Calculated properties

Crystal & Symmetry & System & Theory & Mean atomic volume [Å³/atom] \\
\hline
Nb6InSn & Pm-3 & +2% uniaxial strain along [001] & PET-MAD-S 1.6 (machine-learned potential) & 19 \\
TlAgS & P4/nmm & - & rVV10 & 24 \\